{"formula": "amorphous InGaZnO4 of low density (4.75 g/cm³)", "case": "O atom (bonded to 1 In, 1 Ga and 2 Zn; 3.18 Å from the defect) at an O vacancy holding one H (charge -1; as H on metal; the missing O was bonded to 1 In, 1 Ga and 2 Zn; nearest metals Zn at 1.7 Å, Ga at 2.0 Å, Zn at 2.3 Å, In at 2.5 Å and Zn at 3.2 Å)", "xc": "HSE06 on r2SCAN geometries", "remark": "such values missed their lab check; a learned potential made the glass; it may ionize in a larger cell; metals trap two of the electrons, and in HSE06 such forms are almost never as stable as charge +1; the sign means little, as η is near 1", "nuclear quadrupole coupling constant C_Q of ¹⁷O [MHz]": 2.58}
{"formula": "O vacancy with added NH near the interface of amorphous SiO2 on amorphous InGaZnO4", "case": "3.3 Å into the amorphous InGaZnO4 from interface 1", "xc": "r2SCAN meta-GGA", "remark": "one site in one model; includes a wider rearrangement of the stack; not checked against measurements", "energy released on binding a free NH radical (positive if bound), charge +1 throughout [eV]": 3.16, "energy released on binding a free NH radical (positive if bound), charge 0 throughout [eV]": 4.02}
{"formula": "amorphous oxide with a metal composition of In:Ga:Zn = 3:1:2", "case": "O atom (bonded to 3 In and 1 Zn; 3.21 Å from the defect) at interstitial H (charge +1; as a hydroxyl; nearest metals Zn at 2.3 Å, Ga at 2.4 Å, Zn at 2.7 Å, In at 2.8 Å and Ga at 2.9 Å)", "xc": "HSE06 on r2SCAN geometries", "remark": "such values missed their lab check; a learned potential made the glass", "nuclear quadrupole coupling constant C_Q of ¹⁷O [MHz]": 2.10}
{"formula": "isolated neutral He–Co atom pair", "case": "lowest electronic state found, classical scattering by the repulsive part of the potential, by centre-of-mass energy", "xc": "scalar-relativistic PBE0", "remark": "not checked against measurements", "momentum transfer cross-section σmt at a collision energy of 100 eV [Å²]": 1.12, "momentum transfer cross-section σmt at a collision energy of 300 eV [Å²]": 0.549, "momentum transfer cross-section σmt at a collision energy of 1000 eV [Å²]": 0.221, "momentum transfer cross-section σmt at a collision energy of 3000 eV [Å²]": 0.0777}
{"formula": "Mo3Al(110) surface", "sg": "Pm-3n, No. 223", "case": "outer planes as cut: Mo2/Mo2/Al2/Mo2 at depths of 0.0/0.9/1.8/2.6 Å", "xc": "rev-vdW-DF2", "remark": "not checked against measurements", "surface energy per unit area (at mid-range chemical potentials) [J m-2]": 3.70, "surface energy per unit area (Al-poor limit) [J m-2]": 3.65, "surface energy per unit area (Al-rich limit) [J m-2]": 3.74}
{"formula": "amorphous Al2O3 with 7.2 OH/nm²", "case": "reaction OH* + imidazole → N2C3H3* + H2O, 1.11 nm² cell", "xc": "ωB97M-V//r2SCAN+rVV10", "remark": "r2SCAN+rVV10 missed its lab check on barriers; one patch of a glass that a learned potential made; other bonds change too; the slab has a lower form", "activation barrier relative to the adsorbed state [eV]": 1.55, "TS energy relative to separated reactants [eV]": -0.05}
{"formula": "one Y atom on free-standing graphene with a single C vacancy", "xc": "RPBE on r2SCAN+rVV10 geometries", "remark": "not checked against measurements", "penetration barrier through the sheet from the landing site [eV]": 5.14}
{"formula": "formation of cyclo[C(CC)CCHCHCHCH]* and H* from cyclo[C(CC)CHCHCHCHCH]* on the Mo(111) facet", "xc": "harmonic transition-state theory on RPBE//rev-vdW-DF2", "lg(k_fwd/s⁻¹) at 200 °C": 7.3, "lg(k_fwd/s⁻¹) at 300 °C": 8.4, "lg(k_fwd/s⁻¹) at 400 °C": 9.1}
{"formula": "the aqueous reaction H3PO4 + Sc(OH)2(NHSc(OH)2(H2O))(H2O) → Sc(OH)2(OP(O)(OH)2)(H2O) + Sc(OH)2(NH2)(H2O)", "case": "undissociated molecules at 1 mol/L in pure water, no explicit solvent", "xc": "DLPNO-CCSD(T)/CBS//B3LYP-D4 plus ωB97M-V/SMD solvation", "remark": "checked against only a few measurements", "Gibbs free energy change for the reaction at 25 °C [kJ mol⁻¹]": -107.6}
{"formula": "Pd5ZnSe", "sg": "P4/mmm, No. 123", "case": "r2SCAN structure", "xc": "PBEsol + Boltzmann transport with a constant relaxation time", "remark": "the same calculation in r2SCAN missed its lab check on Hall coefficients for a constant mean free path; a component's sign depends on the scattering that is assumed", "low-field ordinary Hall constant at 295 K for a field applied along the a direction (positive if hole-like) [×10⁻¹⁰ m³/C]": 3.69, "ordinary Hall resistivity per unit field ρH/B at 295 K for weak B along c (negative for electron-like conduction) [×10⁻¹⁰ m³/C]": 4.45, "ordinary ⟨RH⟩ (295 K, B → 0, orientation average) [×10⁻¹⁰ m³/C]": 3.95}
{"formula": "polar o-Hf0.5Zr0.5O2 with 6.25% of the cations replaced by Al and 1.56% of the O sites left vacant as compensation", "case": "(001) film at -1% biaxial strain, one quasi-random Hf15Zr15Al2O63 cell, uniform polarization reversal through the tetragonal structure", "xc": "HSE06 on r2SCAN+rVV10 geometries", "remark": "the tetragonal structure is distorted", "calculated band gap (at the transition state) [eV]": 5.23}
{"formula": "reaction Ru(chd)(CO)3* + O* → Ru(chd)(CO)2* + CO2* on Ru(0001)", "case": "chd: 1,3-cyclohexadiene", "xc": "harmonic transition-state theory on optB88-vdW//rev-vdW-DF2", "remark": "the same calculation in rev-vdW-DF2 missed its lab check on barriers; only an estimate, as no saddle converged", "base-10 logarithm of the per-site forward rate constant in s⁻¹ at 200 °C and unit coverages": -0.3, "base-10 logarithm of the per-site forward rate constant in s⁻¹ at 300 °C and unit coverages": 2.4, "base-10 logarithm of the per-site forward rate constant in s⁻¹ at 400 °C and unit coverages": 4.3, "log10 of the reverse rate constant in s⁻¹ at 300 °C, per site at unit coverages": 8.8}
{"formula": "decomposition of surface-bound CH2CCH to surface-bound CHCCH and hydrogen adatom on Rh(211)", "xc": "harmonic transition-state theory on RPBE//rev-vdW-DF2", "lg(k_fwd/s⁻¹) at 200 °C": 8.3, "lg(k_fwd/s⁻¹) at 300 °C": 9.2, "lg(k_fwd/s⁻¹) at 400 °C": 9.8, "log10 of the reverse rate constant in s⁻¹ at 300 °C, per site at unit coverages": 6.8}
{"formula": "Si0.5Ge0.5(100)(2×1) with one H per dimer atom", "case": "etch step (*Si)GeF3 + HF(g) → *SiH + GeF4(g) (HF breaking the last Ge-Si back bond; once the site has reacted with 2 HF), at a site where one Ge atom starts bonded to F at 1.72, F at 1.74, F at 1.74, Si at 2.39 Å, 1.22 nm² cell", "xc": "transition-state theory on RPBE//r2SCAN+rVV10", "remark": "r2SCAN+rVV10 missed its lab check on barriers; a lower path may exist; one random arrangement of the alloy", "log10 of the rate per empty site in s⁻¹ for gas-phase reactant at 1 Torr crossing the barrier at 25 °C": -29.1, "log10 of the rate per empty site in s⁻¹ for gas-phase reactant at 1 Torr crossing the barrier at 250 °C": -15.5, "log10 of the rate per empty site in s⁻¹ for gas-phase reactant at 1 Torr crossing the barrier at 600 °C": -8.2}
{"formula": "Ni3Si", "sg": "Pm-3m, No. 221", "case": "Si_Ni–V_Ni defect complex", "xc": "RPBE + transition-state theory with r2SCAN vibrations", "remark": "the same calculation in r2SCAN missed its lab check on diffusion in compounds; uses lower magnetic states in which it wasn't relaxed", "log₁₀ of the defect's own diffusivity (cm²/s, not multiplied by defect concentration) at 300 °C": -10.5}
{"formula": "beta-Si3N4", "sg": "P63/m", "case": "Os on Si's site, net spin 0 μB at charge 0 and 1 μB at charge -1", "xc": "HISS", "remark": "such values missed their lab check", "PL FWHM (0 K, electron capture, initial charge 0) [eV]": 0.52, "full width at half maximum of the emission band at 0 K for hole capture at charge -1 [eV]": 0.53}
{"formula": "SiOCH model surface of methylated a-SiO2 (2.8 Si-CH3/nm², 1.4 OH/nm²)", "case": "reaction O-H* + Hf(NMe2)4 → O-Hf(NMe2)3* + HNMe2 (Hf(NMe2)4 = tetrakis(dimethylamido)hafnium), 1.45 nm² cell, gas at 10 Pa", "xc": "transition-state theory on rev-vdW-DF2//r2SCAN+rVV10", "remark": "this method missed its lab check on sticking probabilities; an upper limit; no saddle was found; one patch of a glass that a learned potential made; the slab may have a lower form", "log10 of the site-normalised net rate (s⁻¹) at 150 °C, parallel reactions not considered": 4.1, "log10 of the site-normalised net rate (s⁻¹) at 250 °C, parallel reactions not considered": 4.1, "log10 of the site-normalised net rate (s⁻¹) at 350 °C, parallel reactions not considered": 4.0, "log10 of the site-normalised net rate (s⁻¹) at 450 °C, parallel reactions not considered": 4.0}
{"formula": "monocation [Co(C2H3O3)(H2O)4]⁺ in water solution", "case": "octahedral, quartet, ligand bound by 1 alcohol OH and 1 carboxyl O, protonated at coordinated alcohol O; ligand, in any protonation state: glycolate", "xc": "B3LYP-D4/C-PCM with no outer waters", "harmonic frequency of the highest-energy normal mode [cm-1]": 3828}
{"formula": "the gas-phase dissociative ionization e⁻ + WHF4 → WF4⁺ + H + 2 e⁻", "xc": "CCSD(T)//ωB97X-D3(BJ)", "remark": "not checked against measurements", "thermochemical onset at 0 K [eV]": 11.36}
{"formula": "Ta(N(CH3)2)3 surface species on the Al-terminated (110) face of Al3Ta", "xc": "optB88-vdW//rev-vdW-DF2", "remark": "the same calculation in rev-vdW-DF2 missed its lab check", "formation energy ΔEf with respect to solid tantalum and gaseous CH4, NH3 and H2 [eV]": 3.17}
{"formula": "CH3C adlayer on the Si-terminated TiSi(210) surface (b < c < a)", "case": "0.97 nm² cell", "xc": "rev-vdW-DF2", "Φ at 4.1 adsorbates per nm² [eV]": 3.59, "mean Bader charge per adsorbate at 4.1 per nm² [e]": -1.40, "Φ at 5.1 adsorbates per nm² [eV]": 3.63, "mean Bader charge per adsorbate at 5.1 per nm² [e]": -1.39, "Φ at 6.2 adsorbates per nm² [eV]": 3.55, "mean Bader charge per adsorbate at 6.2 per nm² [e]": -1.40}
{"formula": "reaction NiH(tmeda)Cl* + H* → Ni(tmeda)Cl* + H2* on Al/Ni-terminated NiAl(110)", "case": "tmeda: tetramethylethylenediamine", "xc": "harmonic transition-state theory on optB88-vdW//rev-vdW-DF2", "remark": "the same calculation in rev-vdW-DF2 missed its lab check on barriers; only an estimate, as no saddle converged; further bonds break past the saddle", "base-10 logarithm of the per-site forward rate constant in s⁻¹ at 200 °C and unit coverages": 2.9, "base-10 logarithm of the per-site forward rate constant in s⁻¹ at 300 °C and unit coverages": 4.9, "base-10 logarithm of the per-site forward rate constant in s⁻¹ at 400 °C and unit coverages": 6.3, "log10 of the reverse rate constant in s⁻¹ at 300 °C, per site at unit coverages": 7.3}
{"formula": "gas-phase dissociation iBu⁻ → iPr + CH2⁻", "case": "parent molecule: isobutyl radical", "xc": "ωB97M-V//ωB97X-D3(BJ)", "remark": "not checked against measurements", "dissociation energy at 0 K [eV]": 3.50}
{"formula": "adsorbed N2O on a fluorinated monoclinic ZrO2 (-111) surface carrying 18.0 F atoms per nm²", "case": "coverage 0.75 per nm², intact", "xc": "r2SCAN+rVV10", "remark": "the surface is metastable, as it has a lower form", "slab deformation energy [eV]": 0.11, "adsorbate preparation energy [eV]": 0.01, "adsorbate-slab interaction energy, excluding deformation energies [eV]": -0.50, "change in nonlocal dispersion energy on adsorption [eV]": -0.20, "adsorption-induced change in zero-point energy [eV]": 0.03, "harmonic wavenumber of the highest-frequency adsorbate mode [cm-1]": 2359}
{"formula": "ZnO", "case": "V_Zn defect, net spin 1 μB at charge -1 and 0 μB at charge -2", "xc": "r2SCAN + one-dimensional multiphonon theory with HSE06 coupling", "remark": "from an extrapolated curve; near or past the s-wave limit, so it only shows fast capture; depends on where the coupling is taken; such values missed their lab check badly, and real capture can be far faster", "hole capture cross section by direct multiphonon emission at 300 K for the defect in charge state -2 [cm²]": 3.1e-14}
{"formula": "t-Hf0.5Zr0.5O2 (101) slab in vacuum (P42/nmc, 5 cation layers)", "case": "indexed on a 3.6 × 3.6 × 5.2 Å cell, Hf and Zr in alternate planes, with 2 H2O taken up on each face per 45 Å² cell", "xc": "r2SCAN+rVV10", "remark": "not checked against measurements", "ΔE_bulk of the parent phase relative to the m-phase (P21/c) [meV per cation]": 94.9}
{"formula": "first intermediate in the aqueous cleavage of the Si-Ge bond of SiHF2-GeH3 (a cluster model of SiGe) by F⁻", "case": "3 further explicit waters, etchant at 1 mol/L, associative path; at this point: adduct", "xc": "ωB97M-V/SMD//B3LYP-D4", "Si-Ge Wiberg bond order (bond to the leaving group)": 0.90, "IAO atomic charge at the Si centre [e]": 1.40, "q_IAO(leaving Ge) [e]": 0.11}
{"formula": "W", "sg": "Im-3m, No. 229", "case": "V_W defect", "xc": "r2SCAN + dilute-defect thermodynamics with r2SCAN vibrations", "remark": "this method missed its lab check on diffusion in compounds, but not in pure metals", "base-10 logarithm of the equilibrium number of defects per lattice site at 400 °C": -26.8}
{"formula": "free-standing (01-11) film of 2 cation layers cut from hexagonal (P-3m1) La2O3", "case": "indexed on a 3.9 × 3.9 × 6.1 Å cell, bare", "xc": "r2SCAN+rVV10", "remark": "not checked against measurements", "mean bond length of surface oxygen with 3 cation neighbours [Å]": 2.35, "average Bader charge on surface O atoms bonded to 3 cations [e]": -1.37, "mean bond length of surface oxygen with 4 cation neighbours [Å]": 2.35, "average Bader charge on surface O atoms bonded to 4 cations [e]": -1.34, "mean bond length of surface oxygen with 5 cation neighbours [Å]": 2.69, "average Bader charge on surface O atoms bonded to 5 cations [e]": -1.43}
{"formula": "Si", "case": "Zr_i defect, in its lowest form at each charge", "xc": "DD-r2SCAN", "remark": "the spin is unsure", "lowest eigenvalue of the elastic dipole tensor in charge state +2, with the Fermi level at the VBM (positive for lattice expansion) [eV]": 10.8, "middle of the three eigenvalues of the elastic dipole P, charge state q = +2, Fermi level pinned at the VBM, P > 0 for expansion [eV]": 10.8, "P_max(q = +2, EF = E_VBM), largest eigenvalue of the elastic dipole tensor (positive = expansion) [eV]": 12.3}
{"formula": "parkerite-type Pd3Bi2Se2", "case": "r2SCAN structure, axes c < b < a", "xc": "HSE06 + Boltzmann transport with a constant relaxation time", "remark": "the same calculation in r2SCAN missed its lab check on Hall coefficients for a constant mean free path; the mean Hall coefficient's sign depends on the scattering that is assumed", "ordinary ⟨RH⟩ (295 K, B → 0, orientation average) [×10⁻¹⁰ m³/C]": 2.84}
{"formula": "isolated neutral Ni–Mo atom pair", "case": "lowest electronic state found, relative to the separate atoms", "xc": "scalar-relativistic PBE0", "remark": "not checked against measurements", "energy relative to the separated atoms at R = 0.6 Å [eV]": 1010.6, "energy relative to the separated atoms at R = 0.7 Å [eV]": 541.9, "energy relative to the separated atoms at R = 0.8 Å [eV]": 304.4, "energy relative to the separated atoms at R = 0.9 Å [eV]": 178.5, "energy relative to the separated atoms at R = 1 Å [eV]": 107.3, "energy relative to the separated atoms at R = 1.1 Å [eV]": 65.01}